[CHGNet 0.3.0 (machine-learned potential)] Ru5Pt3Ag2 in Cmmm, uniaxial [100] strain of +3%, laterally clamped: energy relative to the unstrained cell = 8.992 meV/atom, uniaxial stress, positive in tension = 6.131 GPa
[DFT-PBEsol] CrMoO6 in P4/mmm, at 2.5 GPa (remark: doubtful): density of states within about 0.2 eV of the Fermi level = 0.466 states/eV per atom